Computed values

* Zr3GeO8 (I-42m), Fe substituting for Ge, 1 in 4: PBEsol (remark: doubtful) calculated widest gap in the density of states around EF 1.028 eV
* AlVO₄ (Pnc2, #30), N atom occupying an O lattice site (next to 2 Al and 1 V), 1 out of 16: HSE06 calculated widest gap in the density of states around EF 2.602 eV, calculated occupied-unoccupied gap 2.602 eV, total magnetization of the cell 1 μ_B, highest spin moment of any atom 0.691 μ_B
* ordered Ga₀.₆₂₅Al₀.₃₇₅P₀.₃₇₅As₀.₆₂₅ (P3m1, #156), neutral native Ga interstitial, supercell of 48 atoms: DD-r2SCANH calculated widest gap in the density of states around EF 1.385 eV, highest spin moment of any atom 0.078 μ_B
* RbSiH3 (P21/m), neutral Rb interstitial, 30-atom cell: r2SCAN calculated widest gap in the density of states around EF 2.258 eV, calculated occupied-unoccupied gap 0.000 eV
* Ca₂SnO₄ (Pbam, #55), Ir atom occupying a Sn lattice site, 1 out of 4: r2SCAN calculated widest gap in the density of states around EF 1.299 eV, calculated occupied-unoccupied gap 0.420 eV [expt.: undoped Ca2SnO4 (Pbam): band gap 5.05 eV]
* ZrSe2Cl2, sheet: HSE06 calculated widest gap in the density of states around EF 2.357 eV, calculated occupied-unoccupied gap 2.357 eV
* LiLa₂FeO₆ (R-3, #148), Ga atom occupying a Fe lattice site, 1 out of 4: HSE06 (remark: not the ground state) calculated widest gap in the density of states around EF 1.711 eV, calculated occupied-unoccupied gap 0.000 eV, total magnetization of the cell 7 μ_B, highest spin moment of any atom 2.744 μ_B
* ordered In₀.₂₅Ga₀.₅Al₀.₂₅As (I-4, #82): AM05 calculated widest gap in the density of states around EF 0.582 eV, calculated occupied-unoccupied gap 0.582 eV